Calculations on AuBe5-type LuCu5 with PW91 yield a D(E) averaged from about 0.4 eV below to about 0.4 eV above EF of 0.488 states/eV per atom. With PBE, we obtain for the Al_{Hf} defect (site 1 of 2) in HfSeS (space group P3m1, No. 156) (1 out of 8) (remark: doubtful: it includes the strain energy of another functional's geometry) a substitution energy E_sub of 2.99 eV.